First-principles data

Crystal  Space group  Case  Theory  Remark  Result  measured
cubic CsK2Sb (caesium potassium antimonide)  Fm-3m  -  r2SCAN+rVV10 with HSE06 band edges  -  p-type limit of E_F − E_V -0.45 eV; n-type doping limit below the CBM 0.57 eV  -
ScNb2O6  P21/c  neutral Nb vacancy, Nb-rich  r2SCAN  -  formation energy before relaxation 8.07 eV  -
tetragonal VMoO5 (vanadyl molybdate)  P4/n  (101) face, top layer half a plane of O, then O, half a plane of O and Mo  r2SCAN+rVV10  -  μ_loc (topmost V atoms) 0.59 μ_B  -
cubic Sc2O3  Ia-3  Si on Sc's site next to a vacancy of O  HSE06  -  complex binding energy (positive if bound) for Fermi level at the host's own trapped hole's level 0.67 eV; complex binding energy (positive if bound) for Fermi energy at mid-gap 0.67 eV; complex binding energy (positive if bound) for Fermi energy at the conduction band edge 1.87 eV; complex binding energy (positive if bound) for neutral defects 1.02 eV  -
monoclinic CaB5O8(OH)·H2O  P2_1/c  Li_Ca, at the allowed chemical potentials that minimize its formation energy  r2SCAN+rVV10 with HSE06 band edges  further charges may be stable  charge-state +1 formation energy (E_F at the VB maximum) 2.19 eV; charge-state 0 formation energy (E_F at the VB maximum) 1.64 eV; charge-state -1 formation energy (E_F at the VB maximum) 3.63 eV  -
orthorhombic SrNi2FeP3O12(010) surface  Imma  top layer half a plane of O, then half a plane of SrPO2, half a plane of O and NiO2, from the bulk band edges  HSE06  -  ionization potential (IP) 8.39 eV  -
cubic Sr2NF (strontium nitride fluoride)  Fd-3m  F_N  r2SCAN with HSE06 band edges  further charges may be stable  full width at half maximum of the emission band at 300 K for hole capture at charge 0 0.39 eV  -
orthorhombic FeNbGe(120) surface  Amm2  top layer Nb, then Fe  r2SCAN  -  workfunction 3.58 eV  -
monoclinic GeSe2O6  P2_1/c  -  r2SCAN  -  energy above hull (E_hull) 0.0 meV per atom; cohesion energy 4.01 eV/atom; crystallographic density D_x 4.26 g/cm^3  density 4.336 g/cm³ (α, monoclinic, single crystal, X-ray density from lattice parameters)
orthorhombic In2TiO5 (indium titanate)  Pnma  Al_Ti  HSE06  -  (2+/+) defect level above the top of the valence band 0.85 eV; (2+/+) defect level below the bottom of the conduction band 2.84 eV; (+/0) defect level above the top of the valence band 1.10 eV; (+/0) defect level below the bottom of the conduction band 2.59 eV; (0/-) defect level above the top of the valence band 1.15 eV; (0/-) defect level below the bottom of the conduction band 2.54 eV  -
NiAs-type rhodium monotelluride(10-11) surface  -  top layer half a plane of Rh, then Te  r2SCAN  -  surface energy per unit area 0.42 J/m^2  -
K2NiF4-type dibarium stannate  -  Al_Sn  HSE06  -  (0/-) defect level above the top of the valence band 1.06 eV; (0/-) defect level below the bottom of the conduction band 3.31 eV  -
monoclinic sodium metathioantimonite(010) surface  -  top layer Na, then Sb  r2SCAN  -  tensile surface stress τ averaged over in-plane directions 0.2 N/m  -
monoclinic CdGeAsP  Cc  O_As  r2SCAN with HSE06 band edges  further charges may be stable  (+/-) defect level above the top of the valence band 0.58 eV; (+/-) defect level below the bottom of the conduction band 0.45 eV  -
triclinic C16H12NiO12(102) surface  P-1  top layer H, then half a plane of H, O, O and CO2, from the bulk band edges  r2SCAN+rVV10  -  ionization potential (IP) 5.73 eV  -
monoclinic Al2InP3  Cc  P_In  HSE06  further charges may be stable  (2+/+) defect level above the top of the valence band 1.12 eV; (2+/+) defect level below the bottom of the conduction band 1.20 eV; (+/0) defect level above the top of the valence band 1.35 eV; (+/0) defect level below the bottom of the conduction band 0.97 eV  -